DFT results

crystal & space group & system & theory & remark & result \\
\hline
zinc and titanium co-doped AlN, hexagonal BN-like polymorph with planarity enforced, 16.7% and 16.7% of cation sites respectively & - & clamped to the wurtzite phase's (0001) plane at -1% biaxial strain, one quasi-random Al32Zn8Ti8N48 cell & r2SCAN+rVV10 & not checked against measurements & total energy difference with respect to the wurtzite-phase film 401.0 meV per formula unit \\
superlattice of alternating (001) layers of anatase TiO$_{2}$ and ZrO$_{2}$ & - & 2 and 1 cation planes in turn, stress-free, space group C2/c, the ideal anatase cell's axes a ≤ b, single domain at 0 K and fixed strain & r2SCAN+rVV10 with PBEsol's Born charges and ε∞ & this method missed its lab check & min. principal dielectric constant (static) 19.5; middle principal value of the diagonalised static permittivity tensor 41.7; maximum principal static relative permittivity 47.4 \\
amorphous In-Ga oxide (In:Ga = 1:2) & - & Ga atom (bonded to 5 O; 3.25 Å from the defect) at interstitial H (charge +1; as a hydroxyl; nearest metals Ga at 2.2 Å, Ga at 2.4 Å, Ga at 2.5 Å, In at 2.9 Å and Ga at 3.3 Å) & HSE06 on r2SCAN geometries & such values missed their lab check; a learned potential made the glass & ⁷¹Ga quadrupole coupling C_Q (eQV_zz/h) -14.0 MHz \\
copper dialuminide (CuAl$_{2}$) & I4/mcm & S at a vacancy of Al near Al on Cu's site & RPBE + defect scattering theory & not checked against measurements & direction-averaged residual resistivity per atomic percent in the dilute limit 11.8 μΩ cm per at.% \\
clean GaAs(110) surface & - & C atom (bonded to H and 2 C; one of 3 alike) of intact adsorbed pyridine, coverage 0.74 per nm² & PBEsol ΔSCF on r2SCAN+rVV10 geometries & not checked against measurements; less sure, as electrons probably drifted into a level that the hole pulls down & ΔBE(C 1s) relative to C bonded to H and 2 C in gas-phase pyridine, 3-atom average -0.55 eV \\
non-crystalline In-Zn oxide of metal composition In:Zn = 5:1 & - & Zn atom (bonded to 5 O; to 4 O without the defect; 2.80 Å from the defect) at interstitial H (charge -1; as a hydroxyl; nearest metals Zn at 2.5 Å, Zn at 2.6 Å, In at 2.7 Å, In at 2.7 Å and In at 2.8 Å) & r²SCAN & not checked against measurements; a learned potential made the glass; it may ionize in a larger cell; metals trap two of the electrons, and in HSE06 such forms are almost never as stable as charge +1; without the cell's charged background, about 0.2 eV higher per unit of positive charge; with the core hole its sign may differ & initial-state Zn 1s core-level binding energy shift relative to the Zn average in the defect-free film -0.23 eV; Zn 1s binding energy shift without final-state effects, relative to the same atom in the absence of the defect -0.11 eV \\
K adatom on free-standing 1H-MoSe$_{2}$ monolayer with a MoSe_6 vacancy, one Mo removed with all six nearest Se & - & - & RPBE on r2SCAN+rVV10 geometries & not checked against measurements; the empty opening is metastable; leaving the opening costs more & ΔE‡ for passage through the sheet, relative to the landing site 1.03 eV \\
gas-phase protolysis MoHCp(CO)3 + HCOOH → MoH(HCOO)(CO)3 + CpH & - & - & r2SCAN-D4//ωB97X-D3(BJ) & the same calculation in ωB97M-V missed its lab check on activation energies & activation enthalpy at 298 K relative to the separated reactants on the singlet surface 136.9 kJ mol⁻¹ \\
first saddle point along the path for aqueous-phase Si–N cleavage by OH⁻ in a Si(NH$_{2}$)$_{3}$–NH$_{2}$ cluster representing silicon nitride & - & 6 further explicit waters, etchant at 1 mol/L, associative path; at this point: Si-O forms & B3LYP-D4/C-PCM & - & d(Si–N) for the bond to the leaving group 1.767 Å; modulus of the imaginary frequency ω$_{i}$ 107 cm-1; r(Si–O, forming) 2.557 Å; attack angle relative to the bond to the leaving group 178 ° \\
the reaction CH* → C* + H* on Sc/Si-terminated ScSi(010) (axes c < a < b) & - & - & r2SCAN+rVV10//rev-vdW-DF2 & the same calculation in rev-vdW-DF2 missed its lab check & activation energy from the adsorbed reactant 1.33 eV \\
Hf$_{0.5}$Zr$_{0.5}$O$_{2}$:Sr (Pca2₁, 3.12% cation-site substitution, 1.56% of O sites vacant for charge balance) & - & clamped to the polar phase's (111) plane at +3% biaxial strain, in its own lowest orientation, one quasi-random Zr16Hf15SrO63 cell & r2SCAN+rVV10 & - & cell volume divided by the number of cation sites 34.88 Å^3; average in-plane stress (positive = tensile, negative = compressive) 8.3 GPa \\
atomic F adsorbate on the Ti(0001) slab & - & 1.9 F atoms/nm², most stable site & r2SCAN+rVV10 on rescaled rev-vdW-DF2 geometries & the same calculation in rev-vdW-DF2 missed its lab check on pure metals; magnetic, but relaxed without spin & adsorption energy of F referenced to gaseous HF minus ½ H$_{2}$, negative if exothermic -3.29 eV \\
one additional S atom incorporated in an amorphous Ta$_{36}$Si$_{14}$N$_{50}$ matrix & - & mean over cells, without zero-point energy & r²SCAN & not checked against measurements; a most stable site has a host atom moved to another place, and a lower one may have been missed; a cell of the glass isn't fully settled; a learned potential made the glass & dissolution energy per atom from gaseous triplet S$_{2}$ at the most stable site -1.82 eV \\
Mn/Ta(100) (single adatom) & - & - & transition-state theory on RPBE with r2SCAN+rVV10's prefactor & the same calculation in r2SCAN+rVV10 missed its lab check on barriers; functionals disagree on its spin & rate constant k$_{hop}$(25 °C) per path, easiest direction 2.2e-06 s⁻¹; rate constant k$_{hop}$(100 °C) per path, easiest direction 0.0098 s⁻¹; rate constant k$_{hop}$(250 °C) per path, easiest direction 140 s⁻¹; rate constant k$_{hop}$(400 °C) per path, easiest direction 28000 s⁻¹ \\
product complex of the gas-phase ligand exchange Ru(CH2CHCH2)2(cod) + SiH2Cl2 → Ru(CH2CHCH2)(cod)Cl + SiH2ClCH2CHCH2 & - & singlet; cod: 1,5-cyclooctadiene & ωB97M-V//ωB97X-D3(BJ) & not checked against measurements & relative enthalpy at 298 K (vs. separated reactants) 3.7 kJ mol⁻¹ \\
single Al adatom on monolayer h-BN under 1.5% of biaxial tension & - & - & HSE06//r2SCAN+rVV10 & the same calculation in r2SCAN+rVV10 missed its lab check on barriers & hopping barrier along the easiest diffusion direction 0.015 eV \\
free-standing SnO$_{2}$(110) thin film (rutile, P42/mnm, 6 cation layers) & - & 2×1 cell, bare, doped with 2 Al for Sn and 1 O vacancy per 43 Å² cell, dopants in the middle layers & LDA on r2SCAN+rVV10 geometries & not checked against measurements & solution energy (taking up corundum and giving off rutile SnO2) 1.121 eV per Al; doping-induced change in vacuum-level offset (absolute value) 0.08 eV \\
(111) surface of β-PbF$_{2}$ & - & ligand transfer F* + SiHCl(CH3)2 → Cl* + SiHF(CH3)2, which hands Cl to a top Pb atom (originally bonded to 7 F), 1.35 nm² cell & rev-vdW-DF2//r2SCAN+rVV10 & r2SCAN+rVV10 missed its lab check on barriers; may include a rearrangement of the surface & E$_{TS}$ − E$_{products}$(ads) 0.97 eV \\
amorphous indium gallium zinc oxide with an atomic ratio of In:Ga:Zn = 1:4:1 & - & Zn atom (bonded to 4 O; 3.69 Å from the defect) at interstitial H (charge -1; as H on metal; nearest metals Ga at 1.6 Å, Ga at 2.1 Å, In at 3.1 Å, Ga at 3.3 Å and Ga at 3.4 Å) & r²SCAN & not checked against measurements; a learned potential made the glass; usually not the lowest form at this charge; includes a lasting rearrangement of the glass; without the cell's charged background, about 0.2 eV higher per unit of positive charge; with the core hole its sign may differ & initial-state Zn 1s core-level binding energy shift relative to the Zn average in the defect-free film 0.05 eV; Zn 1s binding energy shift without final-state effects, relative to the same atom in the absence of the defect 0.02 eV \\
hydroxylated m-ZrO$_{2}$($\bar{1}$11) with 4.5 bridging OH groups per nm² & - & reaction O-Zr(C5H5)(NMe2)2* + O3 → O-Zr(C5H5)(NMe2)(NMeCH2-OOOH)* (oxidant's insertion; following O-H* + ZrCp(NMe2)3 → O-Zr(C5H5)(NMe2)2* + HNMe2; the grafted Zr is bonded to two O of the surface), 1.33 nm² cell & r2SCAN+rVV10 & an electron probably moves on adsorption; the surface has already gained unpaired spins & zero-point energy correction to the adsorption energy before reaction 0.02 eV \\
SiH$_{2}$I$_{2}$* → SiHI$_{2}$* + H* on Si-terminated C54-TiSi$_{2}$(111) (8.8 preadsorbed Si/nm²) & - & 1.36 nm² cell & optB88-vdW//rev-vdW-DF2 & the same calculation in rev-vdW-DF2 missed its lab check on clean surfaces' barriers & activation energy from the adsorbed reactant 0.86 eV; reverse activation energy relative to the separately adsorbed products 1.44 eV; transition-state level on the energy profile, with the gas-phase reactant as zero 0.21 eV \\
the reaction SiCl2F2* → SiCl2F* + F* on Si-terminated HfSi(210) (axes b < c < a) & - & - & rev-vdW-DF2 & this method missed its lab check; DFT didn't follow the whole path & activation energy from the adsorbed reactant 0.35 eV; transition-state level on the energy profile, with the gas-phase reactant as zero -0.20 eV \\
clean Mo(110) & - & gain peak (mostly the C-H stretch of CH3 bonded to C) in the infrared difference spectrum (after less before, reacting groups only, field normal to the surface, 20 cm-1 line width) of the step ZnEt2 → ZnEt* + Et*, 1.1 nm² cell & r2SCAN+rVV10 & not checked against measurements; the product may have lower forms & height-matched single-line IR intensity gained per simulation cell 6.3 km/mol \\
aluminum nitride (AlN) & - & S-Si pair ($\mathrm{S_{N}}$–$\mathrm{Si_{Al}}$), charge +1, spin 1/2, about Cs symmetry, nucleus: N with 1 Si at 1.78 Å and 3 Al at 1.93 Å, 1.78 Å from the atom with the most spin & HSE06 & - & a$_{iso}$(¹⁴N) 27.5 MHz; ¹⁴N anisotropic hyperfine constant b (A∥ = a + 2b) 1.93 MHz; quadrupolar coupling constant C$_{Q}$ for nitrogen-14 1.01 MHz; asymmetry of the EFG tensor 0.50; spin-up minus spin-down electron count in the atom's Voronoi cell 0.050 electrons; net s-electron spin within the atom's projector augmented-wave sphere 0.009 electrons \\